Simulation summary

beta-Ga$_2$O$_3$ (C2/m), substitutional Mn on the Ga site, charge -1, spin 5/2, on the Ga site with 6 O at a mean 2.00 Å, about Cs symmetry, nucleus: Ga with 4 O at 1.80 to 1.87 Å, 3.27 Å from the atom with the most spin, mean of 2 alike; HSE06 (remark: the isotropic part lacks core polarization); ⁶⁹Ga principal hyperfine coupling constant (smallest in magnitude) 4.96 MHz; gallium-69 hyperfine parameter along the principal axis of second-strongest coupling 5.58 MHz; gallium-69 hyperfine parameter along the principal axis of strongest coupling 6.68 MHz
GaP, vacancy–O defect pair (V$_\text{Ga}$–O$_\text{P}$), charge 0, spin 1, about C3v symmetry, nucleus: Ga with 4 P at 2.36 to 2.37 Å, 4.6 Å from the atom with the most spin, mean of 6 alike; HSE06 (remark: the isotropic part lacks core polarization); ⁶⁹Ga principal hyperfine coupling constant (smallest in magnitude) -4.17 MHz; gallium-69 hyperfine parameter along the principal axis of second-strongest coupling -4.34 MHz; gallium-69 hyperfine parameter along the principal axis of strongest coupling -4.61 MHz
wurtzite GaN (P63mc), In on Ga's site next to Zn on Ga's site, charge 0, spin 1/2, about Cs symmetry, nucleus: Ga with 4 N at 1.93 to 1.96 Å, 5.04 Å from the atom with the most spin, mean of 2 alike; HSE06 (remark: the isotropic part lacks core polarization); ⁶⁹Ga principal hyperfine coupling constant (smallest in magnitude) -11.7 MHz; gallium-69 hyperfine parameter along the principal axis of second-strongest coupling -18.5 MHz; gallium-69 hyperfine parameter along the principal axis of strongest coupling -18.7 MHz